Crystal; Space group; System; Method; Remark; Result
reaction Co(Me-amd)2(g) + 5/7 Si2H6(g) → Co(s) + 10/7 [CH3][N]1[SiH]2[N]([CH3])[C]12[CH3](g) + 8/7 CH2NH(g) + 8/7 CH4(g); -; Me-amd: N,N'-dimethylacetamidinate; rev-vdW-DF2; this method missed its lab check, putting depositions too far uphill; "reaction energy (electronic) -0.30 eV; Gibbs free energy change at 200 °C for gaseous reactants and products each at 1 bar -1.62 eV; Gibbs free energy change at 300 °C for gaseous reactants and products each at 1 bar -1.90 eV; Gibbs free energy change at 400 °C for gaseous reactants and products each at 1 bar -2.18 eV"
HfZrO4; Pc; interstitial N, N↑ − N↓ equivalent to 1 μB at q = +2 and 0 μB at q = +1, higher-lying local minimum at q = +1; HISS; -; "configuration-coordinate difference ΔQ between the q = +2 and q = +1 equilibrium geometries 2.74 amu^½ Å; max. atomic displacement, +2/+1 0.26 Å"
a-Al2O3 (7.2 OH/nm²); -; O atom (bonded to C and Si) of intact adsorbed SiPh(OMe)3, adsorbate coverage of 0.45 per nm²; r²SCAN ΔSCF on r²SCAN+rVV10 geometries; "its lab check passed, but had no case like this; one small patch, and a learned potential made the glass; the surface is metastable, as it has a lower form"; "BE(O 1s) relative to E_vac of the surface prior to adsorption (single-line experimental calibration) 537.98 eV; ΔE_B(O 1s) relative to the substrate line 1.94 eV; O 1s XPS shift due to initial-state effects, measured from the substrate's own peak 1.25 eV; final-state component of the O 1s CLS (referenced to the substrate line) 0.69 eV"
acetylacetonate ligand loss from AlH(acac)* on Al-terminated NiAl(100), leaving AlH* and acac* on the surface; -; acac: acetylacetonate; r²SCAN+rVV10//rev-vdW-DF2; the same calculation in rev-vdW-DF2 missed its lab check; transition-state energy relative to the adsorbed reactant 1.00 eV
non-crystalline SiOCN with 11 atom % H (represented by Si40O40N18C10H14); -; reaction Si-O + CH3OH → Si-OCH3 + H-O of one molecule with one Si-O bond, at the bond with the most stable TS found; PBE0-D3(BJ) on r²SCAN+rVV10 geometries; "barely checked against measurements; the glass is a bond-switching model; probably about 0.2 eV too low, to judge by coupled cluster on molecules"; reaction barrier measured from the molecule's most stable state beside the bond 0.94 eV
clean AlN(10-10) surface; -; "surface N atom (bonded to 3 Al, and to Cl of the adsorbate; level with the adsorbate-free surface's top heavy atom) beside reacted Cl2 (split into Cl (on Al) and Cl (on N)), adsorbate coverage of 1.08 per nm²"; r²SCAN ΔSCF on r²SCAN+rVV10 geometries; "its lab check passed, but had no case like this; other products may be lower; less sure, as electrons probably drifted into a level that the hole pulls down"; "BE(N 1s) relative to E_vac of the surface prior to adsorption (single-line experimental calibration) 403.43 eV; ΔE_B(N 1s) relative to the substrate line 2.32 eV; final-state component of the N 1s CLS (referenced to the substrate line) 0.20 eV"
GaAs; F-43m; gold on the gallium sublattice at the Ga-core 90° Shockley partial dislocation, Burgers vector 1/6⟨112⟩, line along ⟨110⟩, glide plane (111), core structure: glide set, with the double-period reconstruction, one defect per 16.0 Å of line; r2SCAN; not checked against measurements; "+2/0 charge-state transition energy at the dislocation core, referenced to the bulk valence band edge 0.29 eV; ε(+1/0) − E_VBM in the bulk 0.02 eV; ε(0/-1) − E_VBM in the bulk 0.27 eV; ε(-1/-2) − E_VBM in the bulk 0.57 eV"
4H-SiC(000-1), with one H on each top C atom, after adsorbing 2.0 HF per nm²; -; 0.98 nm² cell; r²SCAN+rVV10; "a rebuilt layer, which a real surface needn't reach; on the hexagonally stacked one of this polytype's two terraces"; "average Bader charge on added H atoms coordinated to 1 C -0.04 e; mean length of the H-C bonds formed by added H with C coordination number 1 1.089 Å"
amorphous oxide of In and Zn in the atomic ratio 1:1; -; "O atom (bonded to 3 In; to 3 In and 1 Zn without the defect; 2.33 Å from the defect) at an O vacancy (charge +2; the missing O was bonded to 4 In; nearest metals In at 1.7 Å, In at 2.5 Å, In at 2.7 Å, In at 2.7 Å and Zn at 3.5 Å)"; HSE06 on r²SCAN geometries; "such values missed their lab check; a learned potential made the glass; the structure isn't a minimum in HSE06"; ¹⁷O quadrupolar coupling constant C_Q 6.14 MHz
an adlayer of EtCp on Co/Si-terminated CoSi2(110); -; 1.21 nm² cell; r²SCAN+rVV10//rev-vdW-DF2; not checked against measurements; "E_f per adsorbate at 0.8 nm⁻² (average, referenced to CH4(g) and H2(g)) 6.74 eV; E_f per adsorbate at 1.6 nm⁻² (average, referenced to CH4(g) and H2(g)) 6.75 eV; E_f per adsorbate at 2.5 nm⁻² (average, referenced to CH4(g) and H2(g)) 6.78 eV; E_f per adsorbate at 3.3 nm⁻² (average, referenced to CH4(g) and H2(g)) 7.01 eV; E_f per adsorbate at 4.9 nm⁻² (average, referenced to CH4(g) and H2(g)) 7.52 eV"
α-cristobalite SiO2(101) with 4.9 single silanols per nm²; -; band of the C-H stretch of CH3 bonded to N (one mode per cell) at the reacting site after the step Hf-O-H* + SiH(NMe2)3 → Hf-O-SiH(NMe2)2* + HNMe2 (earlier: HfCl4 binds at O-H and loses Cl as HCl, then H2O replaces the grafted group's Cl with OH, releasing HCl (three times)), 1.6 nm² cell; r²SCAN+rVV10; "such values missed their lab check in r2SCAN+rVV10; the product may have lower forms"; "band position (harmonic approximation) 3041 cm^-1; band position with Morse anharmonic correction 2915 cm^-1; harmonic wavenumber after deuteration (H → D) 2249 cm^-1"
H_i near the Si3N4/Al0.25Ga0.75N interface, both polar faces of Al0.25Ga0.75N; -; 2.0 Å into the amorphous Si3N4 from interface 2, the N face, (000-1), of Al0.25Ga0.75N against Si3N4, bonded to 1 N at charge +1, bonded to 1 N at charge -1; r2SCAN; "one site in one model; shallow levels aren't counted; includes a wider rearrangement of the stack; the defect moves or rebonds away from this site; the H stays a proton, with its electrons on the stack's own atoms"; "equilibrium charge state with E_F = E_VBM of Al0.25Ga0.75N 1 e; stable charge state at the CBM of Al0.25Ga0.75N -1 e"
V_Si near the Al2O3/4H-SiC(0001) interface; -; 0.8 Å into 4H-SiC from interface 1, the Si face (0001) against Al2O3, site bonded to 3 C + 1 O; HSE06; "one site in one model; a metastable level; includes a wider rearrangement of the stack; a broken-symmetry spin state; this method missed its lab check"; "vertical -1-to--2 level measured from the valence band maximum of 4H-SiC 2.20 eV; lattice relaxation energy following the vertical -1 → -2 transition 0.40 eV; vertical -2-to--1 level measured from the valence band maximum of 4H-SiC 1.36 eV; lattice relaxation energy following the vertical -2 → -1 transition 0.45 eV; configuration-coordinate difference ΔQ between the -1 and -2 charge states 1.2 amu^½ Å"
polar orthorhombic (Pca21) Hf0.5Zr0.5O2 with Ba on 3.12% of the cation sites and compensating vacancies on 1.56% of the O sites; -; (111) film, -2% biaxial strain, Zr16Hf15BaO63 SQS cell, homogeneous polarization switching with polar and spacer layers interchanged; LDA; not checked against measurements; "transition-state energy for polarization switching, relative to the initial polar state 52.0 meV per formula unit; ΔE between final and initial polarization states, E_final − E_initial, with dopants kept on their original sites 42.8 meV per formula unit; half of the polarisation reversal 2P_s along the c-axis 52.8 μC/cm2"
an extra Mo atom in amorphous SiO2 of ordinary density, built by bond switching; -; charge 0, mean over cells' lowest sites; PBEsol on r²SCAN geometries; "not checked against measurements; the glass is a bond-switching model"; "dissolution energy relative to bulk Mo 5.59 eV; incorporation energy relative to an isolated Mo atom -1.52 eV"
N dangling bond backed by three Ga, with the N replaced by S, near the HfO2/GaN(0001) interface; -; 1.2 Å from the HfO2/N-face GaN(000-1) interface (interface 2), on the GaN side; r2SCAN; "one site in one model; not checked against measurements"; passivation reaction energy (negative if exothermic) exchanging atoms with orthorhombic S8 and N2 molecules (Fermi level at mid-gap of GaN) -0.75 eV
hydroxylated anatase TiO2(001) at a terminal OH coverage of 4.7 nm⁻²; -; "surface O atom (bonded to Ti, and to Zr of the adsorbate; accepting an H bond from O; 0.1 Å above the adsorbate-free surface's top heavy atom) beside reacted ZrCp(NMe2)3 (turned into C11H24N3Zr (with H from the slab, on O)), adsorbate coverage of 0.78 per nm²"; PBEsol ΔSCF on r²SCAN+rVV10 geometries; "its lab check passed, but had no case like this; the real surface's full reconstruction is left out; other products may be lower"; "BE(O 1s) relative to E_vac of the surface prior to adsorption (single-line experimental calibration) 535.29 eV; ΔE_B(O 1s) relative to the substrate line -0.39 eV"
second transition state in the aqueous cleavage of the Si-C bond of Si(OH)3-CF3 (a cluster model of a low-k film, as made or after a plasma) by OH⁻; -; "3 further explicit waters, etchant at 1 mol/L, associative path; at this point: Si-C breaks and H transfer"; B3LYP-D4/C-PCM; -; "length of the Si–C bond to the leaving group 2.835 Å; imaginary frequency (absolute value) 99 cm^-1"
H loss from SiH3Cl* to give SiH2Cl* and H* on the Si-terminated (110) facet of Mo3Si already carrying 7.4 Br adatoms per nm²; -; slab area 1.35 × 10⁻¹⁴ cm² per cell; RPBE//rev-vdW-DF2; "the layer rearranges into a higher form than its reference, and a lower one may exist; the reactant is unbound in this method, so this means little"; transition-state energy relative to the adsorbed reactant 1.83 eV
product complex for the gas-phase ligand-exchange reaction MoH3Cl2 + SiH4 → MoH4Cl + SiH3Cl; -; 2S+1 = 2; ωB97M-V//ωB97X-D3(BJ); not checked against measurements; relative enthalpy ΔH at 298 K (isolated reactants taken as zero) -8.2 kJ mol⁻¹
MoCl5* dissociation to MoCl4* + Cl* on CO/Mo(321) with 7.2 CO species/nm²; -; slab area 1.11 × 10⁻¹⁴ cm² per cell; RPBE//rev-vdW-DF2; "the layer rearranges into a higher form than its reference, and a lower one may exist; any barrier to entering the layer is left out"; transition-state level on the energy profile, with the gas-phase reactant as zero -1.74 eV
Ti2N; P42/mnm; interstitial Cl, alternative low-energy configuration, Cl coordinated to 6 Ti and 2 N, 1.77 Å from the closest Ti site of the defect-free lattice; r2SCAN; rough, from a coarse k-mesh; V_rel 11.1 Å³
Hf on Ga's site near the interface of amorphous Al2O3 on β-Ga2O3(-201); -; 2.3 Å into the β-Ga2O3 from interface 1; HSE06; "one site in one model; shallow levels aren't counted"; stable charge across the gap of β-Ga2O3 1 e
hydroxylated C-type (bixbyite) In2O3(111) with 3.4 bridging OH per nm²; -; reaction O-H* + SiH2Cl2 → O-SiH2Cl* + HCl (first ligand exchange), simulation box cross-sectional area: 1.78 nm2; HSE06-D3(BJ)//r²SCAN+rVV10; not checked against measurements; final-state energy with the by-product desorbed, referenced to the isolated reactants (best site found) -0.79 eV